Within r2SCAN with HSE06 band edges, interstitial H in GaAl₇O₁₂ [R3̄] (remark: further charges may be stable) is found to have a (1+/1-) charge transition level above the VBM of 5.12 eV and a (1+/1-) charge transition level below the CBM of 2.28 eV. Within r2SCAN, monoclinic Ag₂CO₃ is found to have a distance between the nearest carbon and oxygen atoms of 1.28 Å and a distance between the nearest silver and oxygen atoms of 2.22 Å. the 15R-SiC (112̄0) surface (SiC-terminated, with SiC beneath) was studied in r2SCAN, where its filled surface-state position with respect to the VB maximum equals 0.42 eV, its energy of the lowest unoccupied surface state below the CBM equals 0.78 eV and its isotropic part of the surface stress tensor (positive for tension) equals -1.2 N/m. Within r2SCAN with HSE06 band edges, an O-on-F antisite in ZnWO₃F₂ [Cmcm] (in the growth that favours it most) is found to have a formation energy ΔE_f with the Fermi level at the center of the bandgap of 1.26 eV.